At the DFT (PBEsol) level, triclinic TiAgBr6 (P-1) shows a mean atomic volume of 30.0 A^3/atom.
At the rev-vdW-DF2 level, tetragonal In7PSb6 (I-4m2) (remark: doubtful: it includes the strain energy of another functional's geometry) shows a formation energy of -0.06 eV per atom.
According to DFT (PBEsol), tetragonal Ca4S3Se (P4/mmm) has a static dielectric constant of 12.0.
According to r2SCAN meta-GGA, trigonal MgZn2F6 (P-31m) (at 16 GPa) has a relative change in volume ΔV/V_0 of -11.14 %.
According to GAM, orthorhombic barium disulfide (Immm) (+3.6% biaxial strain in the (010) plane, other dimensions held) has an elastic strain energy of 16.58 meV per atom and a half-trace of the in-plane stress tensor (compression negative) of 2.220 GPa.
At the PET-OMAD-S (machine-learned potential) level, trigonal MgZn3Se3Te (P3m1) (+0.5% biaxial strain in the (11-20) plane) shows a min. optical phonon freq. at Γ (imag. as negative) of 36.74 cm^-1.
At the HSE06 hybrid DFT level, cubic Hf2RhZn (Fm-3m) shows a bulk elastic modulus of 151 GPa.
According to PBEsol+SOC, tetragonal Ba2VO4 (I4/mmm) (+2% biaxial strain in the (100) plane) has a computed band gap E_g of 0.00 eV.
At the r2SCAN meta-GGA level, orthorhombic CsH2I (Pmmn) (+1.6% biaxial strain in the (001) plane) shows an elastic strain energy of 0.793 meV per atom and a half-trace of the in-plane stress tensor (compression negative) of 0.241 GPa.
At the rVV10 level, monoclinic PtS6F2 (C2/m) (on the lattice of NiS6F2) shows a min. optical phonon freq. at Γ (imag. as negative) of 58.30 cm^-1.
According to PET-OMat-S (machine-learned potential), Hf2TaWC4 (Cmmm) (remark: without LO-TO splitting) has a top zone-centre optical mode of 719 cm^-1.
At the TPSS level, Mg6TeS5 (P31m) shows an electron effective mass of 0.25 mₑ.